| compound | case | theory | remark | result |
|---|---|---|---|---|
| amorphous 10:1:1 indium-gallium-zinc oxide | In atom (neighbours O at 2.04, 2.07, 2.10 and 2.31 Å; H at 1.89 Å; nearest metal In at 3.19 Å; 1.89 Å from the defect) at an O vacancy holding two H (charge 0; as two H on metals; the missing O was bonded to 2 In, 1 Ga and 1 Zn; nearest metals Ga at 2.2 Å, Zn at 2.2 Å, In at 2.2 Å, In at 2.3 Å and In at 3.6 Å) | HSE06 ΔSCF on r²SCAN geometries | not checked against measurements; a learned potential made the glass | core-level In 3d binding-energy shift (relative to its element's mean in the defect-free film) -0.24 eV |
| Ru(0001), with a quarter layer of O in hcp hollows (2×2), after adsorbing 23.8 F per nm² | reaction 1/2 F2(g) → F(surface), 1.01 nm² cell | rev-vdW-DF2//r²SCAN+rVV10 | r2SCAN+rVV10 missed its lab check; a rebuilt layer, which a real surface needn't reach | mean reaction energy (from zero up to this coverage) -2.34 eV; mean reaction energy (from 15.9 per nm² up to this coverage) -2.31 eV |
| bare Mo(110) | Cl atom (bonded to 3 Mo of the surface) of reacted HCl (split into Cl (on Mo) and H (on Mo)), coverage 0.89 per nm² | PBEsol ΔSCF on r²SCAN+rVV10 geometries | other products may be lower | core-level Cl 2p3/2 binding energy (from the Fermi level, calibrated to one measured line) 199.45 eV |
| monoclinic HfO<sub>2</sub>(-111) hydroxylated to 2.3 bridged and 2.3 terminal OH groups/nm² | adsorbed product of the step O-Hf(NEtMe)3* + H2O → O-Hf(NEtMe)2(OH)* + HNEtMe (earlier: Hf(NEtMe)4 binds at O-H and loses NEtMe as HNEtMe), 0.76 nm⁻² coverage | r²SCAN on r²SCAN+rVV10 geometries | the product may have lower forms | shift of the vacuum level by the adsorbate (relative to the adsorbate-free surface) -0.60 eV |
| the aqueous cleavage of the W-O bond of WO2(OH)-OWO2OH (a cluster model of WO3) by OH⁻ | 6 further explicit waters, etchant at 1 mol/L, hydrolysis | r²SCAN-D4/SMD//B3LYP-D4 | this method missed its lab check; the change with temperature is unreliable; the metal has fewer neighbors than in many solids, so may react far more easily than its film; the metal may hold too few waters; ωB97M-V's barriers on metals are below measured ones; forms with a further bridge, which can be much lower, were left out | log10 of the Eyring rate per bond in s⁻¹ (80 °C, 1 mol/L of etchant) 10.6 |
| clean (0001) surface of cobalt | reaction Ta(NMe2)5 → Ta(NMe2)4* + NMe2* (Ta(NMe2)5 = pentakis(dimethylamido)tantalum), A = 0.84 nm², P = 10 Pa | transition-state theory on rev-vdW-DF2//r²SCAN+rVV10 | this method missed its lab check on sticking probabilities; crowded by its periodic images; with estimated vibrations | log10 of the rate constant of the reaction from the adsorbed state in s⁻¹ (250 °C) 0.9 |
| isolated N⁰–Se⁰ atom pair | lowest potential curve found, separated-atom asymptote set to zero | scalar-relativistic r²SCAN | not checked against measurements | interaction energy (0.9 Å apart) 62.31 eV; interaction energy (1 Å apart) 34.42 eV; interaction energy (1.1 Å apart) 17.38 eV; interaction energy (1.2 Å apart) 7.271 eV; interaction energy (1.3 Å apart) 1.482 eV; interaction energy (1.4 Å apart) -1.654 eV |
| CsCl-type RhZn | (110) single crystal, in-plane transport perpendicular to [001], fully diffuse surface scattering (p = 0) | r²SCAN + a Boltzmann size-effect model | not checked against measurements; its bulk resistivity comes from a calculation that missed its lab check | thin-film resistivity at 295 K (5 nm thick) 9.66 μΩ cm; thin-film resistivity at 295 K (10 nm thick) 7.13 μΩ cm; thin-film resistivity at 295 K (20 nm thick) 5.75 μΩ cm |